Computed values

Ta2WReP4 (P-6m2, #187) / rSCAN / electronic density of states near the Fermi level (within about 0.2 eV) 0.447 states/eV per atom
AuPt (P-6m2) / mBEEF / atomic volume 19.5 Å³/atom